First-principles data

1. CdI2-type MgI2 (P-3m1), sheet, 4 layers: DFT (LDA) (remark: doubtful: differences from other cells or methods may come from unequal k-meshes, smearings or other settings) m_e* 0.23 m₀
2. O5Pb2W (No. 12): DFT (r2SCAN) m_e* 0.98 m₀